Compound & Space group & System & Method & Defect formation energy [eV] \\
\hline
Cu3VS2Te2 & Cmm2 & neutral Cu vacancy defect (Va_Cu) (site 1 of 2), relative to the pure elements, supercell of 32 atoms & r²SCAN+D3(BJ) & 1.0 \\